{"compound": "WMoSe4", "system": "isolated sheet, in-plane εxx = εyy = +2%", "method": "SCAN", "electron effective mass m* [m_0]": 0.37}
{"compound": "In3GaSe3S", "system": "isolated sheet, in-plane εxx = εyy = +0.75%", "method": "LDA", "electron effective mass m* [m_0]": 0.18}
{"compound": "Y3ScIn2N6", "space_group": "Pmmm", "method": "PBEsol", "electron effective mass m* [m_0]": 0.10}
{"compound": "silicon(IV) selenide", "space_group": "Ibam", "system": "-2.4% [001] uniaxial strain", "method": "PBE+D3", "electron effective mass m* [m_0]": 0.73}
{"compound": "Al2AsSb", "space_group": "P3m1", "method": "RPBE", "remark": "doubtful: the gap is so narrow that the bands may be inverted", "electron effective mass m* [m_0]": 0.09}
{"compound": "Na6SiWO8", "space_group": "P2", "system": "(100)-plane biaxial strain: +1%, cell clamped out of plane", "method": "PBEsol", "remark": "doubtful", "electron effective mass m* [m_0]": 3.67}
{"compound": "BaPbHf2O6", "space_group": "Pmm2", "method": "PBEsol", "electron effective mass m* [m_0]": 0.94}
{"compound": "Mg5S3Se2", "space_group": "Cm", "method": "AM05", "electron effective mass m* [m_0]": 0.22}
{"compound": "Hf3S5Se", "system": "sheet, +0.75% biaxial strain in its plane", "method": "PBEsol", "electron effective mass m* [m_0]": 0.40}
{"compound": "cubic perovskite silver tantalate", "method": "PBE", "electron effective mass m* [m_0]": 0.33}
{"compound": "orthorhombic perovskite strontium zirconium oxide", "space_group": "Pnma", "system": "-1% [010] uniaxial strain", "method": "PBEsol", "electron effective mass m* [m_0]": 0.67}
{"compound": "Cu2ScGaO4", "space_group": "P-3m1", "method": "PBE", "electron effective mass m* [m_0]": 0.48}